## (0001)-oriented ruthenium with 5.3 × 10¹⁴ chlorine atoms/cm² added to its bare surface, recoil ejection of RuCl from the surface, kick along the outward normal to the group fragment of 1 Ru and 1 Cl as a whole with ligands that it shared with its neighbours, which has 9 Ru-Ru and 2 Cl-Ru bonds to the surface and whose Ru lies 1.96 Å below the highest atom, 0.76 nm² cell at 0 K, one trajectory after a recoil of 9.321 eV
r²SCAN molecular dynamics results
rise of the fragment of 1 Ru and 1 Cl (at 15.41 fs): 0.54 Å
rise of the fragment of 1 Ru and 1 Cl (at 31.72 fs): 1.06 Å
rise of the fragment of 1 Ru and 1 Cl (at 49.36 fs): 1.57 Å
rise of the fragment of 1 Ru and 1 Cl (at 69.58 fs): 2.08 Å
rise of the fragment of 1 Ru and 1 Cl (at 91.24 fs): 2.55 Å
rise of the fragment of 1 Ru and 1 Cl (at 118.25 fs): 3.03 Å